## HfSnO4 in P-4m2, at 5 GPa
GGA-PBEsol results
average volume per atom: 10.9 Å³ per atom

## CoNi3Si8 in R-3m, (0001)-plane biaxial strain: +0.5%
PET-MAD-S 1.6 (machine-learned potential) results
strain-induced change in total energy: 0.636 meV/atom
mean in-plane stress σ_∥ (positive = tensile): 1.611 GPa

## TiSiO4 in R-3m
SevenNet-l3i5+D3(BJ) (machine-learned potential) results
ΔH_f: -2.78 eV per atom

## Sr2CuTl2O6 in Cmce, under uniaxial strain of -1.6% in the [010] direction
GGA-PBEsol results
N(E) within ~0.4 eV of E_F: 0.141 states/eV per atom
strain-induced change in total energy: 1.215 meV/atom
σ (uniaxial, tension positive): -1.470 GPa

## SrCd2P2 in P-3m1, at 6 GPa
GGA-PBEsol results
directional harmonic mean hole mass ⟨1/m_h*⟩⁻¹: 0.178 m_0

## FeBN2 in P-6m2
rVV10 results
average volume per atom: 11.2 Å³ per atom

## RbAuSe in Cmcm, +4.5% biaxial strain in (001), no Poisson relaxation
GGA-PBEsol results
remark: without LO-TO splitting
top zone-centre optical mode: 233 1/cm

## RuNbO4 in Cmmm, under +0.75% shear between [001] and [010]
GGA-PBE results
magnetic moment per atom: 0.17 μB per atom